Simulation summary

PdO2 (R-3m), on the lattice of NiO2 / optPBE-vdW / lowest zone-center optical phonon frequency (negative if imaginary) 504.2 cm^-1
AgAsO$_{4}$Pb (P$\bar{1}$, No. 2) / DFT (PBEsol) / lowest zone-center optical phonon frequency (negative if imaginary) 46.19 cm^-1 / mean electronic dielectric constant ε$_{∞}$ 5.022 / zero-frequency electronic refractive index (directional average) 2.241
Ga$_{2}$LaLuZr (I$\bar{4}$m2, No. 119), at a pressure of 4 GPa / PET-OMat-S (machine-learned potential) / lowest zone-center optical phonon frequency (negative if imaginary) 65.78 cm^-1
BaPbS$_{2}$ (Pm, No. 6) / r2SCAN meta-GGA / lowest zone-center optical phonon frequency (negative if imaginary) 51.09 cm^-1
BaNaMg2In2 (P-3m1) / HSE06 hybrid DFT / lowest zone-center optical phonon frequency (negative if imaginary) 54.23 cm^-1
N$_{2}$O$_{2}$S$_{2}$Se (C2/c, No. 15), at a pressure of 2 GPa / PET-OMat-S+D3(BJ) (machine-learned potential) / lowest zone-center optical phonon frequency (negative if imaginary) 73.84 cm^-1
PbCl2-type CaF$_{2}$ / PET-MAD-S 1.6 (machine-learned potential) / lowest zone-center optical phonon frequency (negative if imaginary) 92.26 cm^-1
Ba$_{2}$H$_{7}$Re (Cm, No. 8), -0.8% (001) biaxial strain / DFT (PBEsol) / lowest zone-center optical phonon frequency (negative if imaginary) 68.08 cm^-1 / mean electronic dielectric constant ε$_{∞}$ 4.712 / zero-frequency electronic refractive index (directional average) 2.171
CuHfN$_{2}$ (I4$_{1}$/amd, No. 141) / DFT (PBEsol) / lowest zone-center optical phonon frequency (negative if imaginary) 85.82 cm^-1
CeCuOSe (P4/nmm) / DFT (PBEsol) / lowest zone-center optical phonon frequency (negative if imaginary) 69.89 cm^-1
ordered Cd$_{0.25}$Zn$_{0.75}$S$_{0.75}$Te$_{0.25}$ (P3m1, No. 156), at a pressure of 2 GPa / Stillinger-Weber (force field) / lowest zone-center optical phonon frequency (negative if imaginary) 58.41 cm^-1
I$_{3}$InNa$_{2}$ (Immm, No. 71) / PET-MAD-S 1.6 (machine-learned potential) / lowest zone-center optical phonon frequency (negative if imaginary) 26.00 cm^-1
MgCu2SiS3Se (Cm) / SevenNet-0 (machine-learned potential) / lowest zone-center optical phonon frequency (negative if imaginary) 70.46 cm^-1
NiAs-type AlAs (P63/mmc) / DFT-LDA / lowest zone-center optical phonon frequency (negative if imaginary) 158.9 cm^-1
GaGeTe (C2/m, No. 12) / rVV10 (remark: doubtful: it relaxed to a cell whose proportions differ from the given one's by over 8%) / lowest zone-center optical phonon frequency (negative if imaginary) 38.58 cm^-1
ordered Hg$_{0.75}$Zn$_{0.25}$Se (R3m, No. 160) / MACE-MPA-0 (machine-learned potential) / lowest zone-center optical phonon frequency (negative if imaginary) 18.73 cm^-1
MoSe$_{2}$ (P4$_{2}$/mnm, No. 136) / HSE06 hybrid DFT / lowest zone-center optical phonon frequency (negative if imaginary) -47.49 cm^-1
CdAl4P4Se (R3m) / r2SCAN meta-GGA / lowest zone-center optical phonon frequency (negative if imaginary) 41.92 cm^-1 / mean electronic dielectric constant ε$_{∞}$ 7.206 / zero-frequency electronic refractive index (directional average) 2.684 / signed birefringence (n$_{ε}$ − n$_{ω}$) 0.070
GeNi (P6$_{3}$/mmc, No. 194) / HSE06 hybrid DFT / lowest zone-center optical phonon frequency (negative if imaginary) 172.9 cm^-1
I$_{6}$RhTlZn (P312, No. 149) / revPBE0 / lowest zone-center optical phonon frequency (negative if imaginary) 11.36 cm^-1
CdInRh$_{2}$ (Fm$\bar{3}$m, No. 225) / r2SCAN meta-GGA / lowest zone-center optical phonon frequency (negative if imaginary) 154.5 cm^-1
B19 IrMo (Pmma, No. 51) / r2SCAN meta-GGA / lowest zone-center optical phonon frequency (negative if imaginary) 93.87 cm^-1
PdPtS$_{8}$Sn$_{2}$ (P$\bar{1}$, No. 2), +3.6% biaxial strain parallel to (100), zero out-of-plane strain / PET-MAD-S 1.6+D3(BJ) (machine-learned potential) / lowest zone-center optical phonon frequency (negative if imaginary) 80.90 cm^-1
AlAs$_{2}$B$_{3}$Sb$_{2}$ (Cm, No. 8) / r2SCAN meta-GGA / lowest zone-center optical phonon frequency (negative if imaginary) 53.15 cm^-1